DFT (r2SCAN) run on SrAu5Si2Bi in P4/mmm, #123 finished: density of states at the Fermi level with spin-orbit coupling = 0.37 per eV per atom
DFT (r2SCAN) run on FeIr4Ga3 in P4/mmm finished: density of states at the Fermi level with spin-orbit coupling = 0.39 per eV per atom
DFT (r2SCAN) run on TaNb2 in I4/mmm finished: density of states at the Fermi level with spin-orbit coupling = 1.32 per eV per atom, atomisation energy per atom including spin-orbit effects = 6.74 eV atom⁻¹
DFT (r2SCAN) run on Nb9Pt4Ge in I4/mcm finished: density of states at the Fermi level with spin-orbit coupling = 0.77 per eV per atom